| crystal | symmetry | system | functional | remark | result |
|---|---|---|---|---|---|
| tetragonal tungsten silicide | - | - | r2SCAN | not checked against measurements | squared Drude plasma frequency (ħω_p)² along a 6.86 eV²; squared Drude plasma frequency (ħω_p)² along c 8.59 eV² |
| Pd2B | Pnnm | - | r2SCAN with spin–orbit coupling | not checked against measurements | squared Drude plasma frequency (ħω_p)² along a 34.9 eV²; ħ²ω_p² (Drude, E ∥ b) 48.3 eV²; squared Drude plasma frequency (ħω_p)² along c 16.9 eV² |
| CaCu2Si2 (calcium copper silicide) | No. 139 | - | r2SCAN | not checked against measurements | squared Drude plasma frequency (ħω_p)² along a 30.9 eV²; squared Drude plasma frequency (ħω_p)² along c 43.2 eV² |
| cubic tin monophosphide | - | - | PBEsol | not checked against measurements | Drude plasma frequency squared, (ħω_p,D)² 79.2 eV² |
| D022 Al3Ta | I4/mmm | D022 structure | r2SCAN | not checked against measurements | squared Drude plasma frequency (ħω_p)² along a 3.63 eV²; squared Drude plasma frequency (ħω_p)² along c 3.89 eV² |
| Li2AuGa | F-43m | - | RPBE | not checked against measurements | Drude plasma frequency squared, (ħω_p,D)² 53.6 eV² |
| intermetallic Pd2Be | No. 139 | - | PBEsol | not checked against measurements | squared Drude plasma frequency (ħω_p)² along a 53.8 eV²; squared Drude plasma frequency (ħω_p)² along c 40.6 eV² |
| intermetallic Cu3Sn | No. 194 | - | PBEsol | not checked against measurements | squared Drude plasma frequency (ħω_p)² along a 52.6 eV²; squared Drude plasma frequency (ħω_p)² along c 53.1 eV² |
| ZrNi2Al5 | I4/mmm | - | PBEsol | not checked against measurements | squared Drude plasma frequency (ħω_p)² along a 21.3 eV²; squared Drude plasma frequency (ħω_p)² along c 7.89 eV² |
| half-Heusler SnAuMg | - | - | RPBE | not checked against measurements | Drude plasma frequency squared, (ħω_p,D)² 38.8 eV² |
| Heusler Rh2CuSn | Fm-3m | - | PBEsol | not checked against measurements | Drude plasma frequency squared, (ħω_p,D)² 25.0 eV² |
| C49 zirconium disilicide | - | - | r2SCAN with spin–orbit coupling | not checked against measurements | squared Drude plasma frequency (ħω_p)² along a 15.9 eV²; ħ²ω_p² (Drude, E ∥ b) 6.97 eV²; squared Drude plasma frequency (ħω_p)² along c 18.8 eV² |